Crystal & Space group & Case & Method & Remark & Calculated smallest direct gap [eV] & experiment \\
\hline
In$_4$P$_3$As & P3m1 & - & PBE0 & - & 1.671 & - \\
ScCu$_2$InO$_4$ & C2/m & -3% (010) biaxial strain & LDA+U & - & 1.687 & - \\
Li$_2$PtO$_2$ & Immm & - & HSE06 & - & 3.664 & - \\
Ba$_5$SnO$_6$ & - & atomically thin sheet, keeping the Pb$_5$SnO$_6$ lattice & HSE06@PBE & - & 1.090 & - \\
HfZrSi$_2$O$_8$ & I$\bar{4}$m2 & +3% uniaxial deformation along [001] & HSE06@PBE & - & 7.189 & - \\
Na$_3$V$_6$N$_{11}$ & P4bm & external pressure of 4 GPa & r2SCAN & - & 1.407 & - \\
CdZrCSe & P3m1 & +2% uniaxial strain along [0001] & GW (G0W0 from PBE) & - & 1.460 & - \\
In$_2$SeS & - & atomically thin sheet & PBEsol & - & 1.877 & - \\
In2NCl & - & sheet & PBEsol+D3(BJ) & - & 1.181 & - \\
GeSb$_2$SeTe$_3$ & - & atomically thin sheet, in-plane ε$_{xx}$ = ε$_{yy}$ = -2.4% & PBEsol & - & 0.582 & - \\
MgCdZn$_2$Te$_4$ & Cm & +1.5% (001) biaxial strain & HSE06@PBE & - & 1.903 & - \\
NaLiTaNbO$_6$ & R3 & (11$\bar{2}$0)-plane biaxial strain: +3%, cell clamped out of plane & HSE06@PBE & - & 4.956 & - \\
WSe2 & - & sheet, -1% biaxial strain in its plane & PBEsol & - & 1.835 & - \\
W$_4$S$_5$Se$_3$ & Pm & Pm ordering, 18% unlike pairs & LDA & - & 1.095 & - \\
InGaPAs & Cm & -1.5% (001) biaxial strain & PBEsol & doubtful: the gap is so narrow that the bands may be crossed or inverted & 0.129 & - \\
InGaSe$_2$ & - & atomically thin sheet & revTPSS & - & 1.943 & - \\
KBiHf2O6 & P4/mmm & - & PBE0 & - & 4.906 & - \\
B1 gallium mononitride & - & -4.5% (001) biaxial strain & HSE06@PBE & - & 3.562 & unstrained GaN (wurtzite, P63mc): band gap = 3.4 eV (at Γ) \\
GeSi$_3$ & P$\bar{4}$m2 & - & PBE0 & - & 1.936 & - \\
Sc$_5$YN$_6$ & C2/m & - & PBE0+D3(BJ)-ATM & - & 2.291 & - \\
caesium aluminium hydride (CsAlH$_4$) & I$\bar{4}$m2 & - & HSE06 & - & 5.632 & - \\
Mg$_2$Br$_3$I & P3m1 & external pressure of 2 GPa & GW (G0W0 from LDA) & - & 4.735 & - \\
Zn$_2$TeSe & P$\bar{4}$m2 & (100)-plane biaxial strain: +1%, cell clamped out of plane & HSE06@PBE & - & 1.582 & unstrained ZnSe0.5Te0.5 (alloy, F-43m): band gap = 2.3 eV \\
SrAl2TiO6 & R32 & at 6 GPa & GLLB-SC & - & 3.479 & - \\
cubic K2SnBr6 & Fm-3m & - & PBE0@PBE & - & 2.994 & - \\
SiGe & Pmm2 & - & mBJ & - & 1.133 & - \\
trigonal CdGeSb2Te5 & P3m1, trigonal & - & PBE0@PBE & doubtful: the step to a band edge, which was taken from another method's bands, may not hold here & 1.029 & - \\
Al2ScInN4 & P2/m & +0.8% uniaxial strain along [001] & LDA & - & 1.839 & - \\
InGaP2 & P3m1 & -4.5% biaxial strain in the (0001) plane & PBE & - & 0.690 & unstrained Ga0.5In0.5P (alloy, F-43m): band gap = 1.9 eV (298 K, direct, random alloy (disordered Ga/In)) \\
SnZnO$_2$ & P3m1 & - & B3LYP & - & 1.609 & - \\
SnSi$_3$ & R3 & - & HSE06@PBE & - & 1.061 & - \\
TiWO5 & C2 & on the lattice of HfWO5 & HSE06 & - & 3.070 & - \\